Calculated properties

[DFT-LDA] CoGe2 (#64): volume = 14 Å³/atom
[DFT (PBE)] In2CTe (#160), uniaxial strain ε = -0.75% along [0001]: volume = 25 Å³/atom
[SCAN] rock salt CaSe (#225), uniaxial strain ε = -0.75% along [110]: volume = 26 Å³/atom
[DFT (PBE)] ordered CdS0.5Se0.5 (#12), (100) biaxial strain, ε = -1.5%: volume = 22 Å³/atom